First-principles data

Y3Cu3Sb4 [I-43d, no. 220] was studied in GW (G0W0@r2SCAN), where its VBM quasiparticle weight Z equals 0.77 and its quasiparticle renormalization factor Z at the CBM equals 0.76.